In-site-doped InGaZnO₄ (R3m, Al/(Al + In) = 4 at.%, N_Al = 4.9×10²⁰ cm⁻³), gallium and zinc occupying different crystal layers, neutral dopant superlattice, r2SCAN cell parameters of the undoped host, SOC excluded; TASK on r2SCAN geometries (remark: not checked against measurements); band velocity relative to the undoped band's (corrected for the array's band folding, conduction band, at the level that one electron per dopant would reach): 1; spectral weight kept by the unfolded band (conduction band, at the level that one electron per dopant would reach): 99 %; share of the band on Al (conduction band, at the level that one electron per dopant would reach): 0.2 %; share of the band on the replaced atom before doping (conduction band, at the level that one electron per dopant would reach): 1.1 %
cadmium-doped InAs (F-43m) with a dopant concentration of 6.6×10²⁰ atoms/cm³ (3.7% of the indium replaced), without spin-orbit coupling, r2SCAN+rVV10 cell size and shape kept as before doping, periodically spaced neutral dopants; r2SCAN meta-GGA (remark: not checked against measurements); band velocity relative to the undoped band's (corrected for the array's band folding, at the Fermi surface): 0.99; spectral weight kept by the unfolded band (at the Fermi surface): 94 %; share of the band on Cd (at the Fermi surface): 3.0 %; share of the band on the replaced atom before doping (at the Fermi surface): 1.0 %
P42/mnm SnO₂ with [Se_O] = 1.1×10²¹ cm⁻³ (2.08% of O sites), periodic array of neutral dopants, at the undoped r2SCAN lattice, site symmetry m, no spin-orbit coupling; LAK on r2SCAN geometries (remark: not checked against measurements; another form is close in energy, and other methods may prefer it); band velocity relative to the undoped band's (corrected for the array's band folding, conduction band, at the level that one electron per dopant would reach): 1; spectral weight kept by the unfolded band (conduction band, at the level that one electron per dopant would reach): 94 %; share of the band on Se (conduction band, at the level that one electron per dopant would reach): 1.8 %; share of the band on the replaced atom before doping (conduction band, at the level that one electron per dopant would reach): 0.9 %
P42/mnm SnO₂ with [Hf_Sn] = 1.7×10²¹ cm⁻³ (6.25% of Sn sites), regularly spaced neutral dopants, constrained to the pristine r2SCAN cell, no SO coupling; LAK on r2SCAN geometries (remark: not checked against measurements); band velocity relative to the undoped band's (corrected for the array's band folding, conduction band, at the level that one electron per dopant would reach): 0.98; spectral weight kept by the unfolded band (conduction band, at the level that one electron per dopant would reach): 94 %; share of the band on Hf (conduction band, at the level that one electron per dopant would reach): 0.8 %; share of the band on the replaced atom before doping (conduction band, at the level that one electron per dopant would reach): 3.4 %
c-Ge (Fd-3m) containing 1.4×10²¹ Ga atoms per cm³ on lattice sites (3.12 at.%), periodic arrangement of neutral dopant atoms, undoped bulk r2SCAN cell dimensions, without spin-orbit coupling, E_CBM evaluated at L; TASK on r2SCAN geometries (remark: not checked against measurements); band velocity relative to the undoped band's (corrected for the array's band folding, at the Fermi surface): 1.01; spectral weight kept by the unfolded band (at the Fermi surface): 92 %; share of the band on Ga (at the Fermi surface): 5.2 %; share of the band on the replaced atom before doping (at the Fermi surface): 3.1 %
InGaZnO4 (R3m) with Ta on 6.25% of the In sites (7.7×10²⁰ cm⁻³), crystal with Ga and Zn in separate layers, periodic array of neutral dopants, at the undoped r2SCAN lattice, no spin-orbit coupling; LAK on r2SCAN geometries (remark: not checked against measurements); band velocity relative to the undoped band's (corrected for the array's band folding, at the Fermi surface): 0.93; spectral weight kept by the unfolded band (at the Fermi surface): 90 %; share of the band on Ta (at the Fermi surface): 5.6 %; share of the band on the replaced atom before doping (at the Fermi surface): 1.6 %
hexagonal 2H-WS₂ (P63/mmc) with S sites 1% occupied by P (3.7×10²⁰ dopants/cm³), layered bulk, neutral dopants in a periodic supercell, undoped r2SCAN+rVV10 lattice parameters, without SOC; LAK on r2SCAN+rVV10 geometries (remark: not checked against measurements); band velocity relative to the undoped band's (corrected for the array's band folding, at the Fermi surface): 0.97; spectral weight kept by the unfolded band (at the Fermi surface): 85 %; share of the band on P (at the Fermi surface): 3.5 %; share of the band on the replaced atom before doping (at the Fermi surface): 0.3 %
Ge (Fd-3m) doped with 1.56 at.% substitutional P (6.8×10²⁰ cm⁻³), periodic arrangement of neutral dopant atoms, undoped bulk r2SCAN cell dimensions, without spin-orbit coupling, E_CBM evaluated at L; TASK on r2SCAN geometries (remark: not checked against measurements); band velocity relative to the undoped band's (corrected for the array's band folding, at the Fermi surface): 0.96; spectral weight kept by the unfolded band (at the Fermi surface): 87 %; share of the band on P (at the Fermi surface): 7.0 %; share of the band on the replaced atom before doping (at the Fermi surface): 1.6 %
Sn-substituted 4H-SiC (P63mc, 2.78% of C atoms replaced, dopant density 1.3×10²¹ cm⁻³), neutral dopant in a periodic supercell, hexagonal site with 4 Si neighbors, undoped r2SCAN lattice parameters, 3m site symmetry, without SOC; r2SCAN meta-GGA (remark: not checked against measurements; another form is close in energy, and other methods may prefer it); band velocity relative to the undoped band's (corrected for the array's band folding, conduction band, at the level that one electron per dopant would reach): 0.99; spectral weight kept by the unfolded band (conduction band, at the level that one electron per dopant would reach): 83 %; share of the band on Sn (conduction band, at the level that one electron per dopant would reach): 4.5 %; share of the band on the replaced atom before doping (conduction band, at the level that one electron per dopant would reach): 0.7 %
Sb-doped 3C-SiC (F-43m) with 3.12% of the C sites substituted (1.5×10²¹ cm⁻³), regularly spaced neutral dopants, constrained to the pristine r2SCAN cell, no SO coupling; HSE06 on r2SCAN geometries (remark: not checked against measurements); band velocity relative to the undoped band's (corrected for the array's band folding, at the Fermi surface): 1.04; spectral weight kept by the unfolded band (at the Fermi surface): 76 %; share of the band on Sb (at the Fermi surface): 5.9 %; share of the band on the replaced atom before doping (at the Fermi surface): 0.9 %
P6₃mc phase of GaN with 2.08% of its gallium atoms replaced by germanium (9.2×10²⁰ cm⁻³), regularly spaced neutral dopants, constrained to the pristine r2SCAN cell, no SO coupling; r2SCAN meta-GGA (remark: not checked against measurements); band velocity relative to the undoped band's (corrected for the array's band folding, at the Fermi surface): 1; spectral weight kept by the unfolded band (at the Fermi surface): 97 %; share of the band on Ge (at the Fermi surface): 2.1 %; share of the band on the replaced atom before doping (at the Fermi surface): 0.7 %
heavily B-doped Si₃Ge (P-4m2) with 0.694% substitution on the Si sublattice (2.5×10²⁰ cm⁻³), ordered alloy, periodic array of neutral dopants, site beside 4 Si, at the undoped r2SCAN lattice, site symmetry -42m, no spin-orbit coupling; TASK on r2SCAN geometries (remark: not checked against measurements; another form is close in energy, and other methods may prefer it); band velocity relative to the undoped band's (corrected for the array's band folding, at the Fermi surface): 0.99; spectral weight kept by the unfolded band (at the Fermi surface): 99 %; share of the band on B (at the Fermi surface): 0.9 %; share of the band on the replaced atom before doping (at the Fermi surface): 0.5 %
InGaZnO₄ (space group R3m) doped with 3.1×10²¹ cm⁻³ Hf on 25% of the Ga sites, gallium and zinc occupying different crystal layers, neutral dopant superlattice, r2SCAN cell parameters of the undoped host, SOC excluded; LAK on r2SCAN geometries (remark: not checked against measurements); band velocity relative to the undoped band's (corrected for the array's band folding, at the Fermi surface): 1.02; spectral weight kept by the unfolded band (at the Fermi surface): 94 %; share of the band on Hf (at the Fermi surface): 2.0 %; share of the band on the replaced atom before doping (at the Fermi surface): 4.5 %
Br-doped β-Ga₂O₃ (C2/m, 2.78% of O sites substituted, 1.6×10²¹ cm⁻³), periodic array of neutral dopants, site beside 3 Ga (1 of them tetrahedral), at the undoped r2SCAN lattice, no spin-orbit coupling; r2SCAN meta-GGA (remark: not checked against measurements; forms that distort the whole host were lower); band velocity relative to the undoped band's (corrected for the array's band folding, at the Fermi surface): 0.99; spectral weight kept by the unfolded band (at the Fermi surface): 93 %; share of the band on Br (at the Fermi surface): 1.5 %; share of the band on the replaced atom before doping (at the Fermi surface): 1.5 %
P-doped 3C-SiC (F-43m) with 3.7% of the Si sites substituted (1.8×10²¹ cm⁻³), regularly spaced neutral dopants, constrained to the pristine r2SCAN cell, no SO coupling; TASK on r2SCAN geometries (remark: not checked against measurements); band velocity relative to the undoped band's (corrected for the array's band folding, at the Fermi surface): 0.99; spectral weight kept by the unfolded band (at the Fermi surface): 98 %; share of the band on P (at the Fermi surface): 6.2 %; share of the band on the replaced atom before doping (at the Fermi surface): 2.6 %
2H-MoSe2 (P63/mmc) with Nb on 4.17% of the Mo sites (6.7×10²⁰ cm⁻³), bulk layered crystal, periodic array of neutral dopants, at the undoped r2SCAN+rVV10 lattice, no spin-orbit coupling; LAK on r2SCAN+rVV10 geometries (remark: not checked against measurements); band velocity relative to the undoped band's (corrected for the array's band folding, at the Fermi surface): 0.95; spectral weight kept by the unfolded band (at the Fermi surface): 81 %; share of the band on Nb (at the Fermi surface): 5.9 %; share of the band on the replaced atom before doping (at the Fermi surface): 3.2 %